First-principles data

rev-vdW-DF2 run on CH₃NH₂–TiSi₂(131) adsorption system (Strukturbericht C54 substrate, Si/Ti termination, Miller indices in the a < b < c setting) finished: d_min(N–Ti), adsorbate N to surface Ti = 2.22 Å, d(C–H) in the adsorbate = 1.10 Å, d(C–N) in the adsorbate = 1.49 Å, d(N–H) in the adsorbate = 1.03 Å
rev-vdW-DF2 run on Al(NMe2)3 adsorbed on bare TiN(100), coverage 0.86 per nm², intact finished: d_min(N_ads-Ti_surf) = 2.29 Å
r2SCAN+rVV10 run on SiH3(NEt2) adsorbed on bare anatase TiO2(101), coverage 0.86 per nm², intact finished: d_min(N_ads-Ti_surf) = 2.43 Å, largest change in Si–N bond distance upon adsorption = 0.077 Å, largest change in C–N bond distance upon adsorption = 0.049 Å, largest change in Si–H bond distance upon adsorption = -0.014 Å